First-principles data

CrReO$_{6}$ (#123) by DFT (LDA) => electronic density of states at the Fermi level N(E$_{F}$) 0.319 states/eV per atom
ZrMoP (#189), (0001) plane strained biaxially by +0.8% by DFT-PBEsol => electronic density of states at the Fermi level N(E$_{F}$) 0.431 states/eV per atom, strain energy 2.400 meV per atom, mean biaxial stress (tension positive) 3.227 GPa
MoN (molybdenum mononitride) (#187), keeping the TaN lattice by DFT (LDA) => electronic density of states at the Fermi level N(E$_{F}$) 0.586 states/eV per atom, average v$_{F}$ 5.934 10⁵ m/s
LaNbC$_{2}$ (#166) by DFT-r2SCAN => electronic density of states at the Fermi level N(E$_{F}$) 0.231 states/eV per atom, average v$_{F}$ 4.843 10⁵ m/s
InZnH$_{3}$ (#221) by DFT-r2SCAN => electronic density of states at the Fermi level N(E$_{F}$) 0.108 states/eV per atom
Pr2ZnTiO6 (Fm-3m) by DFT-PBEsol (remark: doubtful) => electronic density of states at the Fermi level N(E$_{F}$) 2.449 states/eV per atom, degree of spin polarisation around E$_{F}$ 100 %
HfNbNi$_{2}$ (#123) by DFT-r2SCAN => electronic density of states at the Fermi level N(E$_{F}$) 1.038 states/eV per atom, average v$_{F}$ 3.274 10⁵ m/s
Re2S3Se (P3m1) by DFT (LDA) => electronic density of states at the Fermi level N(E$_{F}$) 0.919 states/eV per atom, largest local spin magnetic moment μ$_{spin}$ 0.000 Bohr magnetons
NaCl-type gallium(II) telluride by r²SCAN+D3(BJ) => electronic density of states at the Fermi level N(E$_{F}$) 0.363 states/eV per atom, average v$_{F}$ 12.39 10⁵ m/s
RhCu (#187) by DFT-PBEsol => electronic density of states at the Fermi level N(E$_{F}$) 1.289 states/eV per atom, average v$_{F}$ 2.916 10⁵ m/s, G$_{VRH}$ 78.80 GPa, modulus of elasticity (Hill average) 211.2 GPa, stiffness matrix element C11 360.3 GPa, stiffness matrix element C12 176.0 GPa
PbIn$_{9}$ (#5) by DFT-r2SCAN => electronic density of states at the Fermi level N(E$_{F}$) 0.418 states/eV per atom
PbSiGe$_{2}$ (#156), +1.2% [11$\bar{2}$0]/[1$\bar{1}$00] shear strain by DFT-PBE => electronic density of states at the Fermi level N(E$_{F}$) 0.160 states/eV per atom, average v$_{F}$ 3.583 10⁵ m/s, strain energy 0.328 meV per atom, τ$_{shear}$ 0.326 GPa
TaMoS$_{2}$Se$_{2}$ (#156), P = 3 GPa by PBE+D3(BJ) => electronic density of states at the Fermi level N(E$_{F}$) 0.509 states/eV per atom
Mg$_{2}$LiNi$_{3}$In$_{2}$ (#115) by r²SCAN+rVV10 => electronic density of states at the Fermi level N(E$_{F}$) 0.479 states/eV per atom
Hf$_{3}$CoNi$_{2}$P$_{3}$ (#38) by LDA (VWN) => electronic density of states at the Fermi level N(E$_{F}$) 0.572 states/eV per atom
BaSrRu$_{2}$O$_{6}$ (#38) by DFT-r2SCAN (remark: doubtful) => electronic density of states at the Fermi level N(E$_{F}$) 0.416 states/eV per atom, degree of spin polarisation around E$_{F}$ -3.56 %, largest local spin magnetic moment μ$_{spin}$ 0.930 Bohr magnetons